compound; case; method; remark; result
substitutional Cl at a Si site of the coincidence interface joining Si-terminated NiSi₂(111) to O-terminated alpha-quartz SiO₂(0001); substituting for Si 1.1 Å from the interface plane, one solute atom per 0.88 nm², matched at 7:4 surface cells, rotated by 19.1°, SiO2 strained by 2.4% and 2.4%; DFT-r2SCAN; "not checked against measurements; an idealized interface, with no sites tried inside the SiO2; the partner has distorted; the solute relaxes over 1 Å off that site"; segregation energy from a substitutional site in bulk NiSi2 (negative if bound) -2.33 eV
P substituting for Si at the Σ3 (111)[11̄0] symmetric tilt boundary in fluorite NiSi₂; one solute atom per 0.88 nm²; DFT-r2SCAN; not checked against measurements; segregation energy from a substitutional site in bulk NiSi2 (negative if bound) (most stable site) -0.95 eV